{"formula": "CoNi3Si8", "sg": "Pmmm", "case": "neutral Co interstitial (Co_{i}), 24-atom supercell", "xc": "GGA-PBE", "electronic density of states near the Fermi level (within about 0.4 eV) [states/eV per atom]": 0.196}
{"formula": "Si2CGe (11-20)", "sg": "P3m1", "case": "8.6-Å-thick slab", "xc": "r²SCAN", "electron affinity χ [eV]": 4.53}
{"formula": "HfOs", "sg": "R-3m", "case": "Zr-on-Hf substitution (Zr_{Hf}), +2% biaxial strain in the (111) plane, 1/16 doping", "xc": "AM05", "electronic density of states near the Fermi level (within about 0.4 eV) [states/eV per atom]": 0.166}
{"formula": "IrCoGeSi", "sg": "P21", "case": "(100) surface, 18.8 Å film", "xc": "GGA-PBE", "average nearest-neighbour interatomic distance [Å]": 2.384, "slab thickness d between the centres of the outermost atoms [Å]": 17.42, "minimum atomic pair distance r_min [Å]": 2.342}
{"formula": "BiSbTa2Se8", "case": "ultrathin sheet", "xc": "HSEsol", "remark": "doubtful: the step to a band edge, which was taken from another method's bands, may not hold here", "theoretical band-gap energy [eV]": 0.00}
{"formula": "Cd3HgTe4 (010)", "sg": "Cm", "case": "9.2-Å-thick slab", "xc": "GGA-PBEsol", "ionization potential [eV]": 5.31}
{"formula": "Mg3Zn2O5 (110)", "sg": "I4/mmm", "case": "6.4-Å-thick slab", "xc": "GGA-PBEsol", "ionization potential [eV]": 4.99}
{"formula": "4H-silver (0001)", "sg": "P63/mmc", "case": "11.7-Å-thick slab", "xc": "GGA-PBEsol", "average nearest-neighbour interatomic distance [Å]": 2.851, "slab thickness d between the centres of the outermost atoms [Å]": 9.276, "minimum atomic pair distance r_min [Å]": 2.850}
{"formula": "FeAg", "sg": "P4/mmm", "xc": "GGA-PBE", "atomic volume [Å³/atom]": 15.1}
{"formula": "TiSi (titanium monosilicide)", "case": "film, in (100) orientation,, t ≈ 10 Å, outermost Si atoms replaced with V", "xc": "vdW-DF2", "electronic density of states near the Fermi level (within about 0.2 eV) [states/eV per atom]": 0.924}
{"formula": "Pb6SSe3Te2", "sg": "P3m1", "case": "In-on-Pb substitution (In_{Pb}) (site 6 of 6), substituted fraction x = 1/18", "xc": "GGA-PBEsol", "remark": "doubtful: the moment doesn't fit the electron count, so bands are partly filled on this k-mesh", "total spin magnetic moment of the cell [μ_B]": 0.555, "maximum site-projected spin moment [μ_B]": 0.112}
{"formula": "TiCl4 (titanium tetrachloride)", "sg": "C2/c", "xc": "DFT-LDA", "remark": "doubtful", "m_h* (harmonic average over directions) [m0]": 1.087}
{"formula": "TaC", "sg": "P63mc", "case": "neutral Ta vacancy (site 1 of 2), 32-atom cell", "xc": "GGA-PBEsol", "electronic density of states near the Fermi level (within about 0.4 eV) [states/eV per atom]": 0.380}
{"formula": "SrPb2F6", "sg": "P-3m1", "xc": "SevenNet-0 (machine-learned potential)", "elastic stiffness coefficient c44 [GPa]": 28.25, "ω_max(Γ) of the simulation cell [cm⁻¹]": 301.6, "polycrystalline Poisson's ratio ν (Hill average)": 0.312, "longitudinal sound velocity v_l (polycrystalline) [km/s]": 3.846, "transverse elastic wave velocity in the polycrystal [km/s]": 2.011, "Debye temperature from elastic constants [K]": 257.7}
{"formula": "Bi2Sb2As2Se2Te7", "case": "Br-on-Se substitution (Br_{Se}) (6-fold site) in a sheet, substituted fraction x = 1/4", "xc": "PET-OMat-S (machine-learned potential)", "ΔE_sub [eV]": -0.46}
{"formula": "Ge2Si3 (001)", "sg": "C2/m", "case": "d_slab = 10.6 Å, hydrogen termination", "xc": "GGA-PBE", "ionization potential [eV]": 4.74}
{"formula": "In3Al3S2Se4", "sg": "Cm", "xc": "PBE+D3(BJ)", "m_h* (harmonic average over directions) [m0]": 0.369}
{"formula": "Pd3PtGe4", "sg": "Pm", "xc": "SevenNet-l3i5 (machine-learned potential)", "atomic volume [Å³/atom]": 16.8}
{"formula": "TiCuAl3", "sg": "P3m1", "xc": "EAM (force field)", "elastic stiffness coefficient c11 [GPa]": 37.06, "elastic stiffness coefficient c12 [GPa]": 78.45, "elastic stiffness coefficient c13 [GPa]": 48.93, "elastic stiffness coefficient c33 [GPa]": 105.2, "elastic stiffness coefficient c44 [GPa]": 4.84}
{"formula": "CoCuAl3", "sg": "P3m1", "xc": "MACE-MPA-0 (machine-learned potential)", "remark": "without LO-TO splitting", "highest-frequency Γ mode without LO–TO splitting [cm⁻¹]": 359}
{"formula": "Zn3Cd2S4Te", "sg": "Imm2", "xc": "Stillinger-Weber (force field)", "B_0 [GPa]": 76}
{"formula": "WMoSe4", "sg": "Pmmn", "case": "ultrathin sheet, 1-layer-thick film", "xc": "DFT-LDA", "ionization potential [eV]": 5.46}
{"formula": "chalcopyrite CdSiAs2", "sg": "I-42d", "case": "(110) surface, 8.5 Å film", "xc": "GGA-PBE", "average nearest-neighbour interatomic distance [Å]": 2.430, "slab thickness d between the centres of the outermost atoms [Å]": 7.420, "minimum atomic pair distance r_min [Å]": 2.282}
{"formula": "Y2ScAlN4", "sg": "P2/m", "case": "neutral Y vacancy (V_{Y}) (site 1 of 2), 32-atom supercell", "xc": "TPSS", "remark": "doubtful: the moment doesn't fit the electron count, so bands are partly filled on this k-mesh", "total spin magnetic moment of the cell [μ_B]": 1.581, "maximum site-projected spin moment [μ_B]": 0.144}